{"formula": "Mn3FePd12", "sg": "P4/mmm", "xc": "DFT (r2SCAN)", "local magnetic moment on Fe [μ_B]": 3.54}
{"formula": "MoFe3Pt4", "sg": "Pmma", "xc": "DFT (r2SCAN)", "local magnetic moment on Mo [μ_B]": -0.70}